Simulation summary

La at Hf's lattice site in an m-HfO2(010) stack between Mo(110) electrodes, site in the monoclinic-phase HfO2 film with 7 O bonds, 5.4 Å from the electrode's outermost plane at interface 1, 9.4×10¹³ cm⁻² | r2SCAN (remark: one site in one model) | charge state at the electrode's Fermi level -1 e | number of Bader electrons that the electrode gains from the defect -0.27 | Bader charge of the La atom 2.14 e | length of the La atom's shortest bond, to O 2.220 Å